Simulation summary

[CCSD(T)//ωB97X-D3(BJ)] vapor-phase elimination of atomic F from CFCl2 to give CCl2 (remark: not checked against measurements): D_0 = 4.07 eV
[r2SCAN with a full core hole] amorphous InGaZnO_x (In/Ga/Zn molar ratio 1/1/2), mean spectrum of 8 random O atoms, defect-free, quenched sample 2, 1 eV broadening, energy scale calibrated to ZnO's measured peak (remark: not checked against measurements; a learned potential made the glass): σ_abs at the only O K-edge peak = 0.91 Mb